First-principles data

* TaSe2 (tantalum diselenide), Y dopant on a Ta site in a sheet, 25% Y: r2SCAN (remark: doubtful: the average over energy may be far from the value at the Fermi level itself, and can even change the other way) density of electronic states g(E) within roughly 0.4 eV on either side of the Fermi level 0.331 states/eV per atom
* Sn2CGe [P-4m2, #115], neutral vacancy on the C sublattice, 32-atom cell: PBE density of electronic states g(E) within roughly 0.4 eV on either side of the Fermi level 0.301 states/eV per atom
* Li2AgAl [F-43m, #216], neutral antisite Ag on the Li sublattice (next to 4 Al and 4 Li), 32-atom cell: r2SCAN density of electronic states g(E) within roughly 0.4 eV on either side of the Fermi level 0.308 states/eV per atom
* RuCuAl4 [R-3m, #166], Pb dopant on an Al site (next to 1 Cu and 3 Ru), 1 in 16: PBE (remark: doubtful: the average over energy may be far from the value at the Fermi level itself, and can even change the other way) density of electronic states g(E) within roughly 0.4 eV on either side of the Fermi level 0.378 states/eV per atom
* ordered W0.25Mo0.75N [P-6m2, #187], S dopant on a N site (next to 3 Mo and 3 W), 6.25% S: PBE density of electronic states g(E) within roughly 0.4 eV on either side of the Fermi level 0.429 states/eV per atom
* Fe3O4 (iron(II,III) oxide) [F-43m, #216]: RPBE+U density of electronic states g(E) within roughly 0.4 eV on either side of the Fermi level 0.327 states/eV per atom, spin polarization ratio near the Fermi energy -100 %, max. atomic spin moment ms 4.332 μ_B [experiment: Fe3O4 (Fd-3m): ordered moment 4 μB (powder, for Fe, 298 K, A (tetrahedral) site, room temperature uncertain)]
* LaAuAl3 [I4mm, #107]: PBEsol density of electronic states g(E) within roughly 0.4 eV on either side of the Fermi level 0.293 states/eV per atom
* ordered Hf0.5Ti0.5C [R-3m, #166], neutral vacancy on the C sublattice, 28-atom cell: PBEsol density of electronic states g(E) within roughly 0.4 eV on either side of the Fermi level 0.210 states/eV per atom
* NbW6 [Fmmm, #69]: LDA (VWN) density of electronic states g(E) within roughly 0.4 eV on either side of the Fermi level 0.448 states/eV per atom
* ordered Zr0.5Ti0.5Pt3 [P63/mmc, #194], Sc dopant on a Ti site, 1 in 4: PBEsol density of electronic states g(E) within roughly 0.4 eV on either side of the Fermi level 0.366 states/eV per atom
* BaSrLa2Cu2B2O10 [P4, #75]: PBEsol density of electronic states g(E) within roughly 0.4 eV on either side of the Fermi level 0.100 states/eV per atom, ΔH_mix relative to BaLaCuBO5 (P4bm) and SrLaCuBO5 (P4bm) 0.808 meV per atom
* α-tantalum hemicarbide [P-3m1, #164], Ti dopant on a Ta site, 1 in 18: PBEsol density of electronic states g(E) within roughly 0.4 eV on either side of the Fermi level 0.332 states/eV per atom